At the DD-PBE0 on HSE06 geometries level, the S-C pair (S_O–C_O) in m-hafnium oxide (charge +1, spin 1/2, on the O site with 3 Hf at a mean 2.08 Å and the O site with 3 Hf at a mean 2.08 Å, about C1 symmetry, nucleus: Hf with 6 O at 2.04 to 2.29 Å and 1 S at 2.62 Å, 3.44 Å from the atom with the most spin) (remark: the isotropic part lacks core polarization) shows an isotropic component of the ¹⁷⁷Hf hyperfine tensor of 38.9 MHz and a dipolar ¹⁷⁷Hf hyperfine coupling constant T (A∥ = a_iso + 2T) of 4.60 MHz.

At the PBEsol ΔSCF on r2SCAN+rVV10 geometries level, an O atom (bonded to Si of the surface; accepting 2 H bonds from N) of reacted O2 (split into O (on Si) and H2NO (with NH2 from the slab, with no bond to the surface)) on (10-10) face of beta-Si3N4 bearing 4.5 NH2 and 4.5 NH species per square nanometre (adsorption density 0.76 nm⁻²) (remark: not checked against measurements; other products may be lower; less sure, as electrons probably drifted into a level that the hole pulls down) shows an O 1s XPS peak shift in binding energy, referenced to O with 2 bonded H neighbours in H2O vapour of -6.13 eV.

At the RPBE//r2SCAN+rVV10 level, a neutral In atom on Al's site in clean AlAs(110) (1.36 nm² cell) (remark: r2SCAN+rVV10 missed its lab check) shows an E_seg(6→surface), negative = favourable of -0.43 eV, a subsurface segregation energy from layer 6 to layer 2, negative if favored of -0.09 eV, an E(layer 3) − E(layer 6) of -0.02 eV and an E_seg(6→4), negative = favourable of -0.01 eV.

At the r2SCAN + T-matrix level, Mn on C's site in C [Fd-3m] (charge -1) (remark: not checked against measurements) shows a ν_res, lowest resonant scattering frequency of phonons, sharp or broad, from phase shifts of 9.0 THz.

At the LAK on r2SCAN geometries level, C-doped cubic BN (F-43m) with 6.25% of the B sites substituted (5.3×10²¹ cm⁻³) (neutral impurities periodically arranged on sites of 3m symmetry, undoped crystal's r2SCAN cell dimensions, no spin-orbit interaction) (remark: not checked against measurements; the valence band edge is ill-defined) shows a theoretical centroid of the majority-spin C p-derived in-gap level, measured from the valence band maximum of 3.55 eV, a theoretical bottom of the majority-spin carbon p level in the gap above the valence band edge of 3.14 eV, a theoretical upper edge of the majority-spin C p in-gap level relative to the VBM of 3.75 eV, an occupancy of the majority-spin C p level in the band gap of 100 % and a percentage of the majority-spin C p in-gap level residing on the C atom of 46 %.

At the r2SCAN meta-GGA level, a C vacancy near the nitrided SiO2/4H-SiC interfaces on both polar faces (1.3 Å into the 4H-SiC from interface 1, the Si face, (0001), of 4H-SiC against nitrided SiO2, at a site bonded to 4 Si) (remark: one site in one model; the defect moves or rebonds away from this site; the same calculation in HSE06 missed its lab check) shows a U_eff (q = +1) of 0.40 eV and a U_eff (q = 0) of 0.81 eV.

At the LAK on r2SCAN geometries level, an O atom (bonded to 3 Ga; 3.54 Å from the defect) at interstitial H (charge +1; as a hydroxyl; nearest metals Ga at 2.4 Å, Ga at 2.4 Å, Ga at 2.8 Å, Ga at 3.0 Å and Ga at 3.3 Å) in amorphous Ga2O3 (remark: such values missed their lab check; a learned potential made the glass) shows a ¹⁷O quadrupole coupling C_Q (eQV_zz/h) of 5.11 MHz.

According to r2SCAN meta-GGA, As on Si's site next to Be on Si's site in 4H-SiC [P63mc] (in its lowest form at each charge) (remark: not checked against measurements) has a lowest eigenvalue of the elastic dipole tensor in charge state 0 (positive for lattice expansion) of -0.3 eV, a second-largest principal component of the elastic dipole tensor for charge state 0 (positive if the defect expands the lattice) of 3.1 eV and a highest principal component of the elastic dipole tensor, P_max (charge state 0, positive for expansion of the host) of 3.3 eV.

At the RPBE//rev-vdW-DF2 level, the reaction Al(CH3CH(CH2)CH3)2(Cp)* → Al(CH3CH(CH2)CH3)(Cp)* + CH3CH(CH2)CH3* on Al-terminated D023-ZrAl3(110) (remark: this method puts whole depositions too far uphill) shows a reaction energy relative to isolated adsorbed species, without coadsorbate interactions of -0.82 eV.

According to r2SCAN+rVV10, the band of the Al-O stretch of OH bonded to two Al (one mode per cell) at the reacting site after the step O-HfCl3* + H2O → O-HfCl2(OH)* + HCl (earlier: HfCl4 binds at O-H and loses Cl as HCl) on hydroxylated α-Al2O3(0001) surface with 15.3 bridging OH groups per nm² (slab model with a cell area of 1.4 nm²) (remark: not checked against measurements; the product may have lower forms; less sure, as it couples to atoms that were held) has an I_IR per cell (E ⊥ surface) of 5.8 km/mol.

According to r2SCAN meta-GGA, substitutional Co on the Ti site (Co_Ti) in anatase titanium dioxide [I4_1/amd, tetragonal] (N↑ − N↓ equivalent to 4 μB at q = -1 and 3 μB at q = -2) has a generalized coordinate change ΔQ, charge states -1/-2 of 1.28 amu^½ Å and a maximum displacement of any atom between the q = -1 and q = -2 geometries of 0.11 Å.

At the HSE06 hybrid DFT level, the Si-Sb pair (Si_i–Sb_Si) in silicon (most stable geometry for each charge state) shows a lowest eigenvalue of the elastic dipole tensor in charge state 0 (positive for lattice expansion) of 5.8 eV, a second-largest principal component of the elastic dipole tensor for charge state 0 (positive if the defect expands the lattice) of 8.6 eV and a highest principal component of the elastic dipole tensor, P_max (charge state 0, positive for expansion of the host) of 28.9 eV.

At the rev-vdW-DF2 level, Al diffusion along the coincidence interface of Cu(111) with two sheets of graphene (graphene strained by -1.5% and -1.5% to fit a 12:13 surface-cell match at 16.1° rotation) (remark: the same calculation in r2SCAN missed its lab check; an idealized interface) shows an activation energy for migration of the Al–vacancy pair on Cu sites along [-101] of 0.61 eV, an activation energy for migration of the Al–vacancy pair on Cu sites along [1-21] of 0.61 eV, an activation energy for migration of the Al interstitial or interstitialcy along [-101] of 0.85 eV and an activation energy for migration of the Al interstitial or interstitialcy along [1-21] of 0.85 eV.

At the r2SCAN with HSE06 band edges level, substitutional Pt on the B site (Pt_B) in c-boron nitride (remark: spin-orbit coupling matters here, and is left out; less sure for a partly filled d or f shell; an unsure finite-size correction; the host's gap may be too narrow) shows a (+2/+1) double donor level above the valence band of 1.01 eV and a (+2/+1) double donor level below the conduction band of 4.78 eV.

At the HSE06 hybrid DFT level, substitutional Ru on the Ge site (Ru_Ge) in rutile germanium dioxide [P4_2/mnm, tetragonal] (remark: a further charge may be stable) shows a most positive stable charge state of 1 e and a lower limit of the stable charge states of -1 e.

According to optB86b-vdW on r2SCAN geometries, Ge migration by the vacancy mechanism in TaN [P-6m2] (on N's site, paired with a vacancy of N) (remark: not checked against measurements; activation energies built on it missed their lab check) has a migration barrier within the (001) plane of 4.30 eV, an upper limit on the migration energy for diffusion in all three dimensions of 7.38 eV and an energy of the highest solute–vacancy exchange transition state above the lowest-energy solute–vacancy pair of 3.55 eV.